Simulation summary

ωB97M-V//ωB97X-D3(BJ) gives loss of neutral PH<sub>3</sub> on electron ionization of gas-phase B(PH<sub>3</sub>) to leave B⁺ and 2 free electrons (remark: not checked against measurements; a ground state's spin is unsure) a thermochemical threshold energy at 0 K of 8.63 eV.
PBE0-D3(BJ)//ωB97X-D3(BJ) predicts that the gas-phase dissociative electron attachment e⁻ + HfCl(OH)2 → Hf(OH)2 + Cl⁻ (remark: not checked against measurements) has a thermochemical threshold energy at 0 K of 1.74 eV.
CCSD(T)//ωB97X-D3(BJ) predicts that the gas-phase dissociative electron attachment e⁻ + C2H5I → C2H5⁻ + I (parent molecule: iodoethane) (remark: not checked against measurements) has a thermochemical threshold energy at 0 K of 2.54 eV.
PBE0-D3(BJ)//ωB97X-D3(BJ) predicts that ion-pair production in the gas phase (e + BFI → BF⁺ + I⁻ + e) (remark: not checked against measurements) has a thermochemical threshold energy at 0 K of 9.49 eV.
r2SCAN-D4//ωB97X-D3(BJ) gives the gas-phase dissociative ionization e⁻ + ZrCl3(dmp) → ZrCl2(dmp) + Cl⁺ + 2 e⁻ (dmp: 3-dimethylaminopropyl) (remark: not checked against measurements) a thermochemical threshold energy at 0 K of 17.97 eV.
B2GP-PLYP-D3(BJ)//ωB97X-D3(BJ) gives the reaction C<sub>2</sub>F<sub>5</sub>Cl(g) + e⁻ → CF<sub>3</sub>CFCl⁻(g) + F(g) (parent molecule: chloropentafluoroethane) (remark: not checked against measurements) a thermochemical threshold energy at 0 K of 2.86 eV.
r2SCAN-D4//ωB97X-D3(BJ) predicts that the gas-phase dissociative electron attachment e⁻ + BCl(OEt) → B(OEt)⁻ (as loosely held pieces) + Cl (remark: not checked against measurements) has a thermochemical threshold energy at 0 K of 2.49 eV.
CCSD(T)//ωB97X-D3(BJ) predicts that free-electron attachment to vapor-phase HCOCl releasing one hydrogen atom and leaving ClCO⁻ as a loosely bound adduct of its fragments (remark: not checked against measurements) has a thermochemical threshold energy at 0 K of 0.40 eV.
r2SCAN-D4//ωB97X-D3(BJ) gives ion-pair production in the gas phase (e + SnClBr<sub>2</sub> → SnBr<sub>2</sub>⁺ + Cl⁻ + e) (remark: not checked against measurements) a thermochemical threshold energy at 0 K of 7.90 eV.
ωB97M-V//ωB97X-D3(BJ) gives the gas-phase dissociative ionization e⁻ + ZnMe(OH) → ZnMe + OH⁺ + 2 e⁻ (remark: not checked against measurements) a thermochemical threshold energy at 0 K of 17.34 eV.
B2GP-PLYP-D3(BJ)//ωB97X-D3(BJ) predicts that gas-phase dissociative attachment (e + CoO(OH) → OH + CoO⁻) (remark: not checked against measurements; a ground state's spin is unsure) has a thermochemical threshold energy at 0 K of 2.62 eV.
B2GP-PLYP-D3(BJ)//ωB97X-D3(BJ) predicts that the SiCl<sub>3</sub>SiClSiCl<sub>3</sub>⁺ (rearranged) + Cl + 2e⁻ channel in the electron ionization of gas-phase Si<sub>3</sub>Cl<sub>8</sub> (parent molecule: octachlorotrisilane) (remark: not checked against measurements) has a thermochemical threshold energy at 0 K of 11.94 eV.
B2GP-PLYP-D3(BJ)//ωB97X-D3(BJ) predicts that gas-phase negative ion formation via e⁻ + SeOF → SeO + F⁻ (remark: not checked against measurements) has a thermochemical threshold energy at 0 K of -0.06 eV.
r2SCAN-D4//ωB97X-D3(BJ) predicts that the gas-phase dissociative electron attachment e⁻ + SnCl2(NHMe2) → SnCl(NHMe2) + Cl⁻ (remark: not checked against measurements) has a thermochemical threshold energy at 0 K of 0.62 eV.
PBE0-D3(BJ)//ωB97X-D3(BJ) predicts that the gas-phase dissociative ionization e⁻ + SH(OiPr) → S(OiPr) + H⁺ + 2 e⁻ (remark: not checked against measurements) has a thermochemical threshold energy at 0 K of 16.74 eV.
PBE0-D3(BJ)//ωB97X-D3(BJ) gives the gas-phase dissociative electron attachment e⁻ + Nb(NtBu)F → NbF⁻ + NtBu (remark: not checked against measurements; a ground state's spin is unsure) a thermochemical threshold energy at 0 K of 4.47 eV.